Simulation summary

Q: What does DFT (r2SCAN) give for vacancy-mediated cobalt diffusion in TaN in P-62m, hexagonal (substitutional on the Ta site, paired with V_Ta) (remark: this method missed its lab check; may not be converged with the cell's size; a lower path may be missing)?
A: The Q at fixed vacancy concentration is 3.78 eV.

Task: estimate the DFT (r2SCAN) result for vacancy-mediated indium diffusion in MoP in P-6m2, hexagonal (substitutional on the Mo site, paired with V_Mo) (remark: this method missed its lab check; a structure wasn't relaxed in its final electronic state; a saddle isn't fully relaxed).
Answer: Q at fixed vacancy concentration 3.53 eV

Q: What does RPBE on r²SCAN geometries give for vacancy-mediated lanthanum diffusion in IrAl in Pm-3m, cubic (substitutional on the Al site, paired with V_Al) (remark: the same calculation in r2SCAN missed its lab check; an upper bound)?
A: The Q at fixed vacancy concentration is 1.72 eV.

Task: estimate the optB86b-vdW on r²SCAN geometries result for In migration by the vacancy mechanism in RhSi in Pnma (on Si's site, paired with a vacancy of Si, axes b < a < c) (remark: the same calculation in r2SCAN missed its lab check).
Answer: Q at fixed vacancy concentration 0.92 eV